DFT results

formula, space group, functional, result
Pt2CuGe, Fmmm, DFT-r2SCAN, average net Bader charge per Pt atom -0.50 e; average net Bader charge per Cu atom 0.36 e; average net Bader charge per Ge atom 0.64 e
NaSr₂CeS₄, "P2/m, monoclinic", r2SCAN+rVV10, average net Bader charge per Na atom 0.86 e; average net Bader charge per Sr atom 1.51 e; average net Bader charge per Ce atom 1.88 e; average net Bader charge per S atom -1.44 e
Y6IrIn2, Amm2, DFT-r2SCAN, average net Bader charge per Y atom 1.31 e; average net Bader charge per Ir atom -3.36 e; average net Bader charge per In atom -2.26 e
K₂PbO₂, "P-1, triclinic", DFT-r2SCAN, average net Bader charge per K atom 0.81 e; average net Bader charge per Pb atom 0.98 e; average net Bader charge per O atom -1.30 e
Sr2Ag2Zn3, C2/m, DFT-r2SCAN, average net Bader charge per Sr atom 1.37 e; average net Bader charge per Ag atom -0.82 e; average net Bader charge per Zn atom -0.37 e
BaFe2Ga3, Cmcm, DFT-r2SCAN, average net Bader charge per Ba atom 1.14 e; average net Bader charge per Fe atom -0.02 e; average net Bader charge per Ga atom -0.37 e
Ti₂NbO₆, "P-31m, trigonal", r2SCAN+U, average net Bader charge per Ti atom 2.24 e; average net Bader charge per Nb atom 2.92 e; average net Bader charge per O atom -1.23 e
YCuO₃, "Pbcm, orthorhombic", DFT-r2SCAN, average net Bader charge per Y atom 2.28 e; average net Bader charge per Cu atom 1.25 e; average net Bader charge per O atom -1.18 e
Tl₂GeCl₂F₄, "C2/m, monoclinic", r2SCAN+rVV10, average net Bader charge per Tl atom 0.84 e; average net Bader charge per Ge atom 2.57 e; average net Bader charge per Cl atom -0.61 e; average net Bader charge per F atom -0.76 e
C4H10TeS2Br4, P1, r2SCAN+rVV10, average net Bader charge per C atom -0.14 e; average net Bader charge per H atom 0.09 e; average net Bader charge per Te atom 1.36 e; average net Bader charge per S atom 0.05 e; average net Bader charge per Br atom -0.46 e
Eu3Gd(PO4)4, Cm, DFT-r2SCAN, average net Bader charge per Eu atom 2.22 e; average net Bader charge per Gd atom 2.29 e; average net Bader charge per P atom 3.88 e; average net Bader charge per O atom -1.53 e
C₁₂H₆O₂S₂, "P2₁/c, monoclinic", r2SCAN+rVV10, average net Bader charge per C atom 0.09 e; average net Bader charge per H atom 0.11 e; average net Bader charge per O atom -1.16 e; average net Bader charge per S atom 0.28 e
C₁₀H₈N₄O₁₄SYb₂, "C2/c, monoclinic", r2SCAN+rVV10, average net Bader charge per Yb atom 2.28 e; average net Bader charge per C atom 1.11 e; average net Bader charge per O atom -1.32 e; average net Bader charge per N atom -1.32 e; average net Bader charge per H atom 0.49 e; average net Bader charge per S atom 4.06 e
InI₂Br, "P1, triclinic", r2SCAN+rVV10, average net Bader charge per In atom 1.32 e; average net Bader charge per I atom -0.39 e; average net Bader charge per Br atom -0.54 e
Cu₃O₂(PO₄), "Cmc2₁, orthorhombic", DFT-r2SCAN, average net Bader charge per Cu atom 1.30 e; average net Bader charge per P atom 3.85 e; average net Bader charge per O atom -1.29 e
HfZrBiAs, "P6₃mc, hexagonal", DFT-r2SCAN, average net Bader charge per Hf atom 1.57 e; average net Bader charge per Zr atom 1.50 e; average net Bader charge per Bi atom -1.23 e; average net Bader charge per As atom -1.85 e
Y₁₀NiZn₃, "P6₃/mmc, hexagonal", DFT-r2SCAN, average net Bader charge per Ni atom -2.75 e; average net Bader charge per Zn atom -1.99 e
CuMnBr6, C2/m, r2SCAN+U+rVV10, average net Bader charge per Cu atom 0.82 e; average net Bader charge per Mn atom 1.43 e; average net Bader charge per Br atom -0.37 e
Ba3Cu2Sb4, C2/m, r2SCAN+rVV10, average net Bader charge per Ba atom 1.31 e; average net Bader charge per Cu atom -0.21 e; average net Bader charge per Sb atom -0.87 e
Cs₆AuH₂Br₃, "C2/m, monoclinic", r2SCAN+rVV10, average net Bader charge per Cs atom 0.80 e; average net Bader charge per Au atom -0.78 e; average net Bader charge per H atom -0.78 e; average net Bader charge per Br atom -0.83 e
Pb₂YSbO₆, "C2/c, monoclinic", DFT-r2SCAN, average net Bader charge per Pb atom 1.37 e; average net Bader charge per Y atom 2.25 e; average net Bader charge per Sb atom 3.06 e; average net Bader charge per O atom -1.34 e
Ni4AuN, C2/c, DFT-r2SCAN, average net Bader charge per Ni atom 0.40 e; average net Bader charge per Au atom -0.44 e; average net Bader charge per N atom -1.14 e
K₂IrAgH₆, "P-3m1, trigonal", DFT-r2SCAN, average net Bader charge per K atom 0.83 e; average net Bader charge per Ir atom 0.09 e; average net Bader charge per Ag atom 0.22 e; average net Bader charge per H atom -0.33 e
Y₂Cu₃Ga₄Al, "P-4m2, tetragonal", DFT-r2SCAN, average net Bader charge per Y atom 1.70 e; average net Bader charge per Cu atom -0.67 e; average net Bader charge per Ga atom -0.67 e; average net Bader charge per Al atom 1.30 e